crystal	space group	system	method	remark	result
glassy GeS2	-	reaction S-S + H2O → S-OH + H-S of one molecule with one S-S bond, at one 2.06 Å bond picked as typical, with the attacked S bonded to 1 S and 1 Ge, and the leaving S to 1 S and 1 Ge at an angle of 102° to the bond	r²SCAN+rVV10	barely checked against measurements; a learned potential made the glass; probably about 0.2 eV too low, to judge by coupled cluster on molecules; the highest of 2 saddles	TS energy (relative to the isolated molecule and bare glass) 2.59 eV; activation energy Ea from the lowest-energy pre-reaction state at the bond 2.94 eV
rock salt GaN with Be on 16.7% of the cation sites and Ti on 16.7% of the cation sites	-	stress-free, one quasi-random Ga32Be8Ti8N48 cell	r2SCAN meta-GGA	the same calculation in r2SCAN+rVV10 missed its lab check	relative energy (wurtzite phase = 0) 654.6 meV per formula unit
tetragonal niobium phosphide NbP	I41md, #109	free-standing 0.67 nm thick (100) film, 4 atomic layers, with 2.6 H atoms/nm² adsorbed in an ordered layer on the top face, 300 K, current along [010]	r2SCAN meta-GGA	not checked against measurements	width-normalized ballistic conductance at ΔEF = -0.2 eV 3.21 G₀/nm; width-normalized ballistic conductance at ΔEF = -0.1 eV 3.16 G₀/nm; width-normalized ballistic conductance at ΔEF = +0.1 eV 3.48 G₀/nm; width-normalized ballistic conductance at ΔEF = +0.2 eV 2.48 G₀/nm
amorphous In-Ga-Zn oxide (In:Ga:Zn = 1:3:2)	-	Ga atom (neighbours O at 1.80, 1.85, 1.98 and 2.07 Å; nearest metal Ga at 2.73 Å; 4.94 Å from the defect) at an O vacancy (charge +1; the missing O was bonded to 3 Ga; nearest metals Ga at 2.1 Å, Ga at 2.5 Å, Ga at 2.6 Å, Zn at 2.7 Å and Ga at 3.5 Å)	HSE06 on r²SCAN geometries	not checked against measurements; a learned potential made the glass; this method's Ga and In couplings were 30 to 70% too small in two measured radicals; the isotropic part lacks core polarization; this form is never the stable one in HSE06	isotropic hyperfine parameter for ⁶⁹Ga 496 MHz; smallest-magnitude principal value of the ⁶⁹Ga hyperfine tensor 456 MHz; principal value of A(⁶⁹Ga) with the second-largest magnitude 456 MHz; largest-magnitude principal component of the gallium-69 hyperfine interaction 577 MHz
low quartz (SiO2)	-	zirconium–arsenic defect pair (Zr_Si–As_Si), net spin 1 μB at charge 0 and 0 μB at charge -1	DD-r²SCAN	one charge is never the lowest (negative U); such values missed their lab check	Franck–Condon shift dFC in charge state 0, from the geometry of charge state -1 2.03 eV; SHR in charge state 0, from the geometry of charge state -1 83; ħΩ (charge 0, 0/-1 configuration coordinate) 21 meV; Franck–Condon shift dFC in charge state -1, from the geometry of charge state 0 2.36 eV; SHR in charge state -1, from the geometry of charge state 0 96; ħΩ (charge -1, 0/-1 configuration coordinate) 22 meV
orthorhombic ordered Mg0.5Zn0.5O	Pmc21, #26	tungsten substitutional on magnesium (W_Mg), an ordered alloy	r²SCAN with HSE06 band edges	spin-orbit coupling matters here, and is left out; less sure for a partly filled d or f shell; an unsure finite-size correction; the host's gap may be too narrow	(3+/4+) transition level above the valence band 1.28 eV; (3+/4+) transition level below the conduction band 2.59 eV; (2+/3+) triple donor level above the valence band 1.89 eV; (2+/3+) triple donor level below the conduction band 1.98 eV
Na and In co-doped wurtzite ZnO (16.7% and 16.7% of cation sites, respectively)	-	stress-free, one quasi-random Zn32Na8In8O48 cell	r²SCAN+rVV10	not checked against measurements	unit-cell edge length a 3.346 Å; cell length c 5.259 Å
InGaZnO4	P2/m	Mg on Zn's site next to W on In's site, Ga and Zn ordered in rows, charge +2, spin 1/2, on the In site with 6 O at a mean 2.19 Å, about C1 symmetry, nucleus: Ga with 5 O at 1.85 to 2.11 Å, 3.63 Å from the atom with the most spin	DD-PBE0 on HSE06 geometries	sensitive to the k-mesh	⁶⁹Ga nuclear quadrupole coupling eQV_zz/h 22.1 MHz; net unpaired spin inside the atomic Voronoi polyhedron 0.003 electrons